Calculated properties

| formula | functional | smallest bond length between O of the adsorbate and Mo of the surface [angstrom] | smallest bond length between C of the adsorbate and Mo of the surface [angstrom] | O–C bond distance in the adsorbate [angstrom] | length of the longest C-C bond within the adsorbed species [angstrom] |
|---|---|---|---|---|---|
| cyclo[CCH2CH(O)CHCHCH] adsorbed on Mo(110) | rev-vdW-DF2 | 2.15 | 2.16 | 1.49 | 1.54 |